Formula	Case	Theory	Smallest bond length d(Ru–Ru) [Å]	Ru-Ru bond length (max) [Å]	Ru–N(ads) bond length [Å]
bare Ru(0001)	surface Ru atom (bonded to 9 Ru, and to N of the adsorbate; 0.1 Å above the adsorbate-free surface's top heavy atom) beside intact adsorbed trimethyl(pyrrolidino)silane, coverage 0.99 per nm²	r2SCAN+rVV10	2.64	2.75	2.41